Formula & Space group & Functional & Result \\
\hline
Au-Ni compound AuNi3 & Pm-3m & PBEsol+DMFT & largest lasting moment of a d shell in the paramagnet 0.397 μB; largest instantaneous moment of a d shell 1.028 μB; mass enhancement of the quasiparticles 2.709 \\
Heusler Ni2CuSb & - & PBEsol+DMFT & largest lasting moment of a d shell in the paramagnet 0.037 μB; largest instantaneous moment of a d shell 0.920 μB; mass enhancement of the quasiparticles 1.236 \\
titanium nickel antimonide TiNiSb & P6_3mc & PBEsol+DMFT & largest lasting moment of a d shell in the paramagnet 0.222 μB; largest instantaneous moment of a d shell 1.673 μB; mass enhancement of the quasiparticles 1.272 \\
Li-Nb-Rh-Ga compound LiNbRhGa & F-43m & PBEsol+DMFT & largest lasting moment of a d shell in the paramagnet 0.039 μB; largest instantaneous moment of a d shell 1.742 μB \\
lanthanum ruthenium germanide LaRuGe2 & R-3m & PBEsol+DMFT & largest lasting moment of a d shell in the paramagnet 0.111 μB; largest instantaneous moment of a d shell 1.483 μB; mass enhancement of the quasiparticles 1.098 \\
Hf-V-Au compound Hf2VAu & P4/mmm & PBEsol+DMFT & largest lasting moment of a d shell in the paramagnet 0.883 μB; largest instantaneous moment of a d shell 2.050 μB; mass enhancement of the quasiparticles 1.513 \\
tungsten cobalt phosphide WCoP & P-62m & PBEsol+DMFT & largest lasting moment of a d shell in the paramagnet 0.119 μB; largest instantaneous moment of a d shell 1.367 μB; mass enhancement of the quasiparticles 1.165 \\
lithium scandium nickel germanide LiScNiGe & F-43m & PBEsol+DMFT & largest lasting moment of a d shell in the paramagnet 0.018 μB; largest instantaneous moment of a d shell 0.988 μB \\